At the PET-OMat-S (machine-learned potential) level, Ti$_2$Nb$_2$C$_3$ in R$\bar{3}$m, rhombohedral shows a volume of 12.2 Å³/atom.
According to HISS, Zr$_2$Nb$_2$Ge$_3$ in C2/m, monoclinic has a theoretical bandgap of 0.00 eV.
At the HSE06 level, FeAs$_3$O$_7$ in C222$_1$, orthorhombic (remark: not the ground state) shows a net magnetization of 0.09 μB per atom.
According to optB86b-vdW, W$_2$TiSe$_6$ in P$\bar{6}$m2, hexagonal (remark: doubtful: it includes the strain energy of another functional's geometry) has a formation enthalpy of -0.69 eV per atom.
According to r2SCAN, FeMnPtAu5 in Pmm2 has a lowest ω$_{opt}$(Γ) (< 0 if imaginary) of 33.83 cm^-1.
At the MACE-MPA-0 (machine-learned potential) level, TiNb$_5$NiPt in Pmm2, orthorhombic (under biaxial strain of +1.5% in the (100) plane) shows a strain energy of 8.144 meV atom⁻¹ and an average in-plane stress (tensile positive) of 5.025 GPa.
According to PBEsol, Ga3In3P2Sb4 in Cm (-1.5% biaxial strain in the (001) plane) has a strain energy of 4.645 meV atom⁻¹ and an average in-plane stress (tensile positive) of -1.738 GPa.
At the PBEsol level, Fe$_6$PtPd in Cm, monoclinic shows a volume of 12.4 Å³/atom.
At the r2SCAN level, VRuPdSi3 in Pmm2 shows a ρ$_{calc}$ of 6.152 g/cm3, an average nearest-neighbor distance of 2.440 Å, a unit cell dimension a of 3.946 Å, a lattice parameter b of 3.998 Å, a c of 5.863 Å and an average nearest-neighbor distance at the 8-coordinate Pd site of 2.494 Å.
At the r2SCAN level, VWGe in P4/nmm, tetragonal shows a formation enthalpy of 0.03 eV per atom.
At the GW (G₀W₀@r²SCAN) level, Al$_3$PAs$_2$ in I$\bar{4}$m2, tetragonal shows a theoretical direct gap E$_g$,dir of 2.690 eV.
According to PBEsol+DMFT, CaRuPb$_2$O$_6$ in R$\bar{3}$, rhombohedral has a long-time d-shell moment in the paramagnet (maximum over sites) of 1.250 Bohr magnetons and a max. instantaneous d moment of 2.033 Bohr magnetons.
At the r²SCAN+D3(BJ) level, SPF3 in Pnma (remark: doubtful) shows a hole effective mass m$_h$* harmonically averaged over directions of 1.599 mₑ.
At the LDA level, ZrCo2Zn in Fm-3m shows a volume of 12.7 Å³/atom.
At the r²SCAN+rVV10 level, Hf3Zr3NiSb2 in P-62m shows a density of states N(E) averaged over approximately E$_F$ ± 0.2 eV of 0.607 states/eV per atom.
At the AM05 level, Ti3NiS6 in R-3 shows a density of states N(E) averaged over approximately E$_F$ ± 0.2 eV of 0.355 states/eV per atom.